Simulation summary

| compound | space group | functional | remark | result |
|---|---|---|---|---|
| BaAu₃GaAl | Cmcm, no. 63 | DFT (r2SCAN) | - | ΔEf -0.54 eV per atom |
| auerbakhite (Tl₂MnAs₂S₅) | - | DFT (r2SCAN) | - | principal component of the electric field gradient at the manganese site -2.12 ×10²¹ V/m²; asymmetry parameter of the electric field gradient at Mn 0.71; magnitude of e²qQ/h at the Mn site 16.9 MHz; frequency of the uppermost Mn NQR line 4.69 MHz; principal component of the electric field gradient at the arsenic site -19.2 ×10²¹ V/m²; asymmetry parameter of the electric field gradient at As 0.26 |
| Ba₄NpPu₃O₁₂ | R3̄, no. 148 | r2SCAN+U | - | energy above the convex hull 17 meV per atom; theoretical density 8.31 g/cc |
| LaRhSbO₆ | P312, no. 149 | DFT (r2SCAN) | - | NV (300 K) 9.6e+19 cm⁻³; valence-band separation Ev1 − Ev2 within the VBM spin channel 0.19 eV; ΔE to VB top of opposite spin 0.24 eV |
| YPd₂Au₆ | C2/m, no. 12 | DFT (r2SCAN) | - | R(450 nm) 49 %; R(550 nm) 53 %; R(633 nm) 57 %; R(650 nm) 58 % |
| V8Al4CN3 | P-3m1 | DFT (r2SCAN) | - | mean V Bader volume 10.5 Å³; mean Al Bader volume 15.9 Å³; mean C Bader volume 10.1 Å³; mean N Bader volume 9.5 Å³ |
| KMnSbSe₃ | P2₁/m, no. 11 | r2SCAN+rVV10 | - | ΔEf -0.84 eV per atom |
| Mn₂Co₄GaGe | R3̄m, no. 166 | DFT (r2SCAN) | - | free-carrier plasma frequency 3.70 eV; Fermi velocity vF (rms) 3.62 ×10⁵ m/s; figure of merit ρ0λ 14.2 ×10⁻¹⁶ Ω m²; lowest plasma frequency ωp 3.66 eV; maximum Drude plasma frequency 3.77 eV; resistivity scaling figure of merit ρλ for the best axis 13.9 ×10⁻¹⁶ Ω m² |
| CdAlIO₆ | P3̄1c, no. 163 | DFT (r2SCAN) | - | density of states effective mass for electrons 0.38 mₑ; conduction band effective density of states Nc at 300 K 6e+18 cm⁻³; spacing of the two lowest CBs 0.96 eV; hole effective mass 5.1 mₑ; valence-band density-of-states effective mass 12 mₑ; NV (300 K) 1.1e+21 cm⁻³ |
| Ba₇BiSb₂O₂ | I4/mmm, no. 139 | r2SCAN+rVV10 | - | free-carrier plasma frequency 1.81 eV; Fermi velocity vF (rms) 3.26 ×10⁵ m/s; figure of merit ρ0λ 50.9 ×10⁻¹⁶ Ω m²; lowest plasma frequency ωp 1.19 eV; maximum Drude plasma frequency 2.06 eV; resistivity scaling figure of merit ρλ for the best axis 39.8 ×10⁻¹⁶ Ω m² |
| HfZn₃Ga₃ | R3̄m, no. 166 | DFT (r2SCAN) | metallic, and in good metals electrons carry most of the heat | electronic contribution to the thermal conductivity at 300 K (Wiedemann–Franz law) 35 W/m-K; bulk modulus divided by modulus of rigidity 1.71; longitudinal sound velocity vL 4.48 km/s; transverse sound velocity 2.57 km/s; mean acoustic wave velocity 2.85 km/s; Debye temperature (ΘD) 326 K; minimum phonon thermal conductivity 0.79 W/m-K |
| CaAs₂ | Pnma, no. 62 | DFT (r2SCAN) | - | principal component of the electric field gradient at the calcium site 1.02 ×10²¹ V/m²; asymmetry parameter of the electric field gradient at Ca 0.42; magnitude of e²qQ/h at the Ca site 1.00 MHz; frequency of the uppermost Ca NQR line 0.211 MHz |
| Mg3AgAu2 | P-3m1 | DFT (r2SCAN) | - | volume-normalised absorption cross-section of a small spherical particle in water over 400–700 nm 8.4 μm²/μm³; volume-normalised absorption cross-section of a small spherical particle in water over 700–1350 nm 2.5 μm²/μm³ |
| Mg14CoZn | Amm2 | DFT (r2SCAN) | - | ΔEf 0.06 eV per atom |
| La₂In₅Bi₅ | C2/m, no. 12 | r2SCAN+rVV10 | - | density of states at the Fermi level 0.41 per eV per atom |
| Sr₂Zn₂In | Cmmm, no. 65 | DFT (r2SCAN) | - | perceptual lightness L* 76; CIELAB a* 9; CIE b* -1; CIELAB chroma C* 9 |